Simulation summary

crystal  space group  system  method  remark  isotropic ¹⁷O hyperfine coupling a [MHz]  axial ¹⁷O hyperfine coupling b (A∥ = a + 2b) [MHz]  quadrupole coupling eQVzz/h of ¹⁷O [MHz]  net spin on the atom (in its Voronoi cell) [electrons]
alpha-quartz SiO2  P3221, No. 154  V_{O}, charge +1, spin 1/2, about C1 symmetry, nucleus: O with 2 Si at 1.61 Å, 4.2 Å from the atom with the most spin, mean of 2 alike  DD-PBE0 on HSE06 geometries  this charge is never the stable one  -3.16  -0.33  -5.46  0.002
monoclinic HfO2  P21/c  Mg on Hf's site next to N on O's site, charge +2, spin 1/2, on the O site with 3 Hf at a mean 2.08 Å, about C1 symmetry, nucleus: O with 1 N at 1.31 Å and 2 Hf at 2.15 to 2.44 Å, 1.31 Å from the atom with the most spin  PBEsol on HSE06 geometries  -  -10.1  -35.3  -10.8  0.210